Simulation summary

* Hf(N(CH3)2)4 + SiHCl3 → Hf(N(CH3)2)3(SiCl3) + HN(CH3)2 (silylation, gas phase): ωB97X-D3(BJ) d(Hf-N) for the reacting bond of reactant 1 2.05 Å, Mayer's bond order for the reacting hafnium-nitrogen bond in the first-listed reactant 1.04, first reactant's Hirshfeld charge on hafnium 0.70 e, second reactant's reacting H–Si bond length 1.47 Å, MBO of the reacting H–Si bond in reactant 2 0.94